Simulation summary

Compound & Space group & Case & expt. & Method & Remark & Result \\
\hline
rhombohedral PbBaSSe(11-20) surface & R3m & 9.0 Å thin film & - & WC & - & ionization energy 3.85 eV \\
galena (PbS) & Fm-3m & (110) surface, 10.6 Å thin film & PbS (Fm-3m): electron affinity = 4.6 eV (300 K) & PBE & - & electron affinity 4.28 eV \\
AgNO2 & Imm2 & sheet, 2 layers & - & HSE06@PBE & - & calculated band gap 2.65 eV \\
matlockite-type BaFI & P4/nmm & (100) surface, 11.5 Å film & - & r²SCAN & doubtful: it includes the strain energy of another functional's geometry & surface energy 0.38 J/m² \\
alpha-SnSe & Pnma & neutral Se vacancy, 32-atom cell, Se-rich & - & rVV10 & - & formation energy 2.08 eV \\
monoclinic SnCuAg2(010) surface & Pm & 16.0 Å thin film & - & PBEsol & - & mean distance to the nearest neighbour 2.738 Å; distance between the film's outermost nuclei 14.11 Å; shortest distance between two atoms 2.625 Å \\
orthorhombic TiPtMgO4 & Imma & - & - & PBEsol & - & formation energy -2.06 eV per atom \\
tetragonal Li2KPS4 & I-42m & - & - & PBE & - & volume 21.9 Å³ per atom \\
face-centered cubic Ru(110) surface & - & 6.7 Å thin film & - & PBE & - & surface energy 2.79 J/m² \\
rhombohedral GaInAsSb(11-20) surface & R3m & 8.5 Å thin film & - & MACE-MPA-0 (machine-learned potential) & - & surface energy 0.32 J/m² \\
tetragonal AlCu3 & P4/mmm & - & - & PBE & - & lattice constant a 3.700 Å; lattice constant c 3.670 Å \\
SnSiC2 & P-4m2 & - & - & PBEsol+D3(BJ) & - & volume 12.9 Å³ per atom \\
rhombohedral B2O3 & R-3c & isolated sheet, 1-layer & - & SCAN & - & electron affinity 1.32 eV \\
monoclinic Sb2SSeTe & P21/m & - & - & PBEsol & doubtful & shear modulus (Hill average) 18.17 GPa; Young's modulus (Hill average) 44.76 GPa; Poisson's ratio (Hill average) 0.231; longitudinal speed of sound in a polycrystal 3.010 km/s; transverse speed of sound in a polycrystal 1.779 km/s; elastic Debye temperature 193.5 K \\
tetragonal CdZnO2 & P4/mmm & - & - & PBEsol & - & transverse speed of sound in a polycrystal 2.673 km/s; elastic Debye temperature 396.3 K \\
orthorhombic Al2InSb3(100) surface & Imm2 & 8.9 Å thin film & - & r2SCAN+D3(BJ) & - & electron affinity 3.94 eV \\